First-principles data

Q: What does DFT-HSE06 give for HfO2 (C2/m)?
A: The computed least direct gap is 6.90 eV, the computed band gap with spin-orbit coupling is 6.58 eV and the computed least direct gap with spin-orbit coupling is 6.89 eV.
Experiment gives HfO2 (monoclinic, P21/c) a band gap of 5.7 eV. Experiment gives HfO2 (phase not stated) a smallest direct gap of 5.9 eV.

Q: What does DFT-r2SCAN give for YCu2 (Imma)?
A: The mean Bader charge (Y) is 1.63 e and the mean Bader charge (Cu) is -0.81 e.